Simulation summary

According to DD-RSH-CAM+SOC, Ca2LaTaO6 in R-3 (at 5 GPa) has a computed lowest direct bandgap of 6.891 eV. According to revTPSS, NaS2Tl in R-3m has a computed lowest direct bandgap of 1.052 eV. At the HSE06 hybrid DFT level, Au3RbTe2 in P-3m1 shows a computed lowest direct bandgap of 2.714 eV, a hole effective mass (harmonic mean over directions) of 0.550 m_0, a Voigt–Reuss–Hill shear modulus of 3.51 GPa, an aggregate Young's modulus Y (VRH) of 9.25 GPa, an elastic constant C11 of 13.53 GPa and an elastic constant C12 of 6.45 GPa. At the DFT (PBEsol) level, AlGa2LuO6 in R-3 shows a computed lowest direct bandgap of 3.359 eV.